{"formula": "AgAlSeS", "sg": "I212121", "xc": "PET-OMAD-S (machine-learned potential)", "volume [Å³ per atom]": 22.3}
{"formula": "ScIr2AgB2", "sg": "Cmmm", "xc": "HSE", "volume [Å³ per atom]": 13.7}